First-principles data

orthorhombic Rb₂S₂Te (Cmc2₁, orthorhombic) by r2SCAN+rVV10 -> mean refractive index change per unit pressure 94.45 10⁻³ per GPa, largest stress-optical coefficient 86.7 per TPa, maximum M_2 (longitudinal acoustic mode) 327.34 10⁻¹⁵ s³/kg, maximum Brillouin figure of merit n⁷p²/(ρv) 8073.3 10⁻⁹ m² s/kg
monoclinic BaH₁₂Pt₃Sr₂ (C2/c, monoclinic) by r2SCAN+rVV10 -> mean refractive index change per unit pressure 21.79 10⁻³ per GPa, largest stress-optical coefficient 19.25 per TPa, maximum M_2 (longitudinal acoustic mode) 42.20 10⁻¹⁵ s³/kg, maximum Brillouin figure of merit n⁷p²/(ρv) 554.3 10⁻⁹ m² s/kg
rhombohedral BaCl₆Zr (R-3, rhombohedral) by r2SCAN+rVV10 -> mean refractive index change per unit pressure 37.90 10⁻³ per GPa, maximum M_2 (longitudinal acoustic mode) 41.97 10⁻¹⁵ s³/kg, maximum Brillouin figure of merit n⁷p²/(ρv) 546 10⁻⁹ m² s/kg
Tl3InNb4O8F8 (P1) by r2SCAN+rVV10 -> mean refractive index change per unit pressure 22.03 10⁻³ per GPa, largest stress-optical coefficient 119.9 per TPa, maximum M_2 (longitudinal acoustic mode) 117.44 10⁻¹⁵ s³/kg, maximum Brillouin figure of merit n⁷p²/(ρv) 1234.7 10⁻⁹ m² s/kg
NaW2SbO8 (P1) by r2SCAN+rVV10 -> mean refractive index change per unit pressure 36.31 10⁻³ per GPa, maximum M_2 (longitudinal acoustic mode) 94.97 10⁻¹⁵ s³/kg, maximum Brillouin figure of merit n⁷p²/(ρv) 1485 10⁻⁹ m² s/kg
monoclinic Al₂P₄Sr₃ (C2/c, monoclinic) by r2SCAN+rVV10 -> mean refractive index change per unit pressure 8.55 10⁻³ per GPa, largest stress-optical coefficient 18.8 per TPa, maximum M_2 (longitudinal acoustic mode) 9.48 10⁻¹⁵ s³/kg, maximum Brillouin figure of merit n⁷p²/(ρv) 627 10⁻⁹ m² s/kg
triclinic As₄O₁₂Si₃ (P1, triclinic) by r2SCAN+rVV10 -> mean refractive index change per unit pressure 23.21 10⁻³ per GPa, largest stress-optical coefficient 14 per TPa, maximum M_2 (longitudinal acoustic mode) 24.62 10⁻¹⁵ s³/kg, maximum Brillouin figure of merit n⁷p²/(ρv) 388.5 10⁻⁹ m² s/kg
rhombohedral AcKTe₂ (R-3m, rhombohedral) by r2SCAN+rVV10 -> mean refractive index change per unit pressure 29.06 10⁻³ per GPa, largest stress-optical coefficient 21.37 per TPa, maximum M_2 (longitudinal acoustic mode) 39.88 10⁻¹⁵ s³/kg, maximum Brillouin figure of merit n⁷p²/(ρv) 524 10⁻⁹ m² s/kg
rhombohedral CaCN₂ (calcium cyanamide) (R-3m, rhombohedral) by r2SCAN+rVV10 -> mean refractive index change per unit pressure 6.00 10⁻³ per GPa, maximum M_2 (longitudinal acoustic mode) 2.47 10⁻¹⁵ s³/kg, maximum Brillouin figure of merit n⁷p²/(ρv) 535.3 10⁻⁹ m² s/kg
rhombohedral Mg₃MoO₆ (R-3, rhombohedral) by r²SCAN -> mean refractive index change per unit pressure 0.96 10⁻³ per GPa, largest stress-optical coefficient 4.22 per TPa, maximum M_2 (longitudinal acoustic mode) 0.45 10⁻¹⁵ s³/kg, maximum Brillouin figure of merit n⁷p²/(ρv) 51.8 10⁻⁹ m² s/kg
rhombohedral CaI₆K₄ (R-3c, rhombohedral) by r2SCAN+rVV10 -> mean refractive index change per unit pressure 41.27 10⁻³ per GPa, largest stress-optical coefficient 4.00 per TPa, maximum M_2 (longitudinal acoustic mode) 28.10 10⁻¹⁵ s³/kg, maximum Brillouin figure of merit n⁷p²/(ρv) 303.9 10⁻⁹ m² s/kg
monoclinic LaO₈TlW₂ (C2/c, monoclinic) by r2SCAN+rVV10 -> mean refractive index change per unit pressure 9.25 10⁻³ per GPa, largest stress-optical coefficient 7.92 per TPa, maximum M_2 (longitudinal acoustic mode) 18.60 10⁻¹⁵ s³/kg, maximum Brillouin figure of merit n⁷p²/(ρv) 436 10⁻⁹ m² s/kg
BaMgTe2O7 (Ama2) by r2SCAN+rVV10 -> mean refractive index change per unit pressure 5.68 10⁻³ per GPa, largest stress-optical coefficient 3.15 per TPa, maximum M_2 (longitudinal acoustic mode) 4.32 10⁻¹⁵ s³/kg, maximum Brillouin figure of merit n⁷p²/(ρv) 141 10⁻⁹ m² s/kg
CdSn2TeO8 (C2/c) by r²SCAN -> mean refractive index change per unit pressure -5.16 10⁻³ per GPa, largest stress-optical coefficient 5.62 per TPa, maximum M_2 (longitudinal acoustic mode) 3.47 10⁻¹⁵ s³/kg, maximum Brillouin figure of merit n⁷p²/(ρv) 167.7 10⁻⁹ m² s/kg
cubic B₃LiP₆Sr₄ (Im-3m, cubic) by r²SCAN -> mean refractive index change per unit pressure 31.57 10⁻³ per GPa, largest stress-optical coefficient 6.16 per TPa, maximum M_2 (longitudinal acoustic mode) 23.22 10⁻¹⁵ s³/kg, maximum Brillouin figure of merit n⁷p²/(ρv) 1296.5 10⁻⁹ m² s/kg
CdZn3(CN2)4 (I-42m) by r2SCAN+rVV10 -> mean refractive index change per unit pressure 5.20 10⁻³ per GPa, largest stress-optical coefficient 94.7 per TPa, maximum M_2 (longitudinal acoustic mode) 3.23 10⁻¹⁵ s³/kg, maximum Brillouin figure of merit n⁷p²/(ρv) 210.4 10⁻⁹ m² s/kg
YSbO3 (Pnma) by r2SCAN+rVV10 -> mean refractive index change per unit pressure 6.11 10⁻³ per GPa, largest stress-optical coefficient 2.51 per TPa, maximum M_2 (longitudinal acoustic mode) 3.05 10⁻¹⁵ s³/kg, maximum Brillouin figure of merit n⁷p²/(ρv) 182 10⁻⁹ m² s/kg
Cs2TeSeS (Cc) by r2SCAN+rVV10 -> mean refractive index change per unit pressure 130.18 10⁻³ per GPa, largest stress-optical coefficient 164.8 per TPa, maximum M_2 (longitudinal acoustic mode) 1453.46 10⁻¹⁵ s³/kg, maximum Brillouin figure of merit n⁷p²/(ρv) 9528 10⁻⁹ m² s/kg
orthorhombic SrCN₂ (strontium cyanamide) (Pnnm, orthorhombic) by r²SCAN -> mean refractive index change per unit pressure 7.60 10⁻³ per GPa, largest stress-optical coefficient 50.57 per TPa, maximum M_2 (longitudinal acoustic mode) 9.87 10⁻¹⁵ s³/kg, maximum Brillouin figure of merit n⁷p²/(ρv) 391.1 10⁻⁹ m² s/kg
orthorhombic ScOBr (scandium oxybromide) (Pnma, orthorhombic) by r2SCAN+rVV10 -> mean refractive index change per unit pressure 33.16 10⁻³ per GPa, largest stress-optical coefficient 8.26 per TPa, maximum M_2 (longitudinal acoustic mode) 49.81 10⁻¹⁵ s³/kg, maximum Brillouin figure of merit n⁷p²/(ρv) 697 10⁻⁹ m² s/kg
Li7PbBi7ZnCl32 (P-4) by r2SCAN+rVV10 -> mean refractive index change per unit pressure 11.48 10⁻³ per GPa, maximum M_2 (longitudinal acoustic mode) 12.60 10⁻¹⁵ s³/kg, maximum Brillouin figure of merit n⁷p²/(ρv) 281.9 10⁻⁹ m² s/kg
orthorhombic Bi₂O₃ (bismuth trioxide) (Pbca, orthorhombic) by r2SCAN+rVV10 -> mean refractive index change per unit pressure 44.51 10⁻³ per GPa, largest stress-optical coefficient 18.14 per TPa, maximum M_2 (longitudinal acoustic mode) 127.50 10⁻¹⁵ s³/kg, maximum Brillouin figure of merit n⁷p²/(ρv) 994.8 10⁻⁹ m² s/kg
Cu5Ga3Al2Se9S (C2) by r²SCAN -> mean refractive index change per unit pressure -11.22 10⁻³ per GPa, largest stress-optical coefficient 33.64 per TPa, maximum M_2 (longitudinal acoustic mode) 39.46 10⁻¹⁵ s³/kg, maximum Brillouin figure of merit n⁷p²/(ρv) 221.6 10⁻⁹ m² s/kg
TlBiW2O8 (C2/c) by r2SCAN+rVV10 -> mean refractive index change per unit pressure 8.77 10⁻³ per GPa, largest stress-optical coefficient 10.97 per TPa, maximum M_2 (longitudinal acoustic mode) 15.71 10⁻¹⁵ s³/kg, maximum Brillouin figure of merit n⁷p²/(ρv) 536 10⁻⁹ m² s/kg